Simulation summary

| crystal | case | method | remark | q(E<sub>F</sub> = E<sub>VBM</sub>), GaN [e] | stable defect charge state at E<sub>F</sub> = E<sub>C</sub> of GaN [e] |
|---|---|---|---|---|---|
| S on N's site with added H near the interface of SiO2 on the polar faces of GaN | interface 1 (SiO<sub>2</sub> on Ga-polar GaN(0001)), 3.9 Å into the GaN | HSE06 | one site in one model; shallow levels aren't counted | 2 | 0.00 |
| O interstitial near where Al<sub>2</sub>O<sub>3</sub> meets the (0001) face of GaN | 0.1 Å into the amorphous Al2O3 from interface 2, the N face, (000-1), of GaN against Al2O3, bonded to 3 Al at charge 0, bonded to 3 Al at charge -2 | r2SCAN | one site in one model; shallow levels aren't counted; includes a wider rearrangement of the stack; the defect moves or rebonds away from this site; its depth differs with its charge | 0.00 | -2 |